First-principles data

RPBE on rescaled r²SCAN geometries run on Cu (copper) (Fm-3m), brittle cleavage along a (100) sheet of Hf solutes occupying Cu lattice sites, 3.92 Hf per nm² or 1 per 4 primitive cells of the plane, neutral cell, cut between atomic planes 1.79 Å apart (remark: not checked against measurements) finished: W_sep(with Hf) − W_sep(pure) per Hf atom for rigid cleavage = 0.47 eV, maximum traction under rigid separation (estimated at the r2SCAN peak-traction opening) = 19.0 GPa, relative change in peak traction compared with the pure crystal, estimated at the r2SCAN peak opening = 4.3 %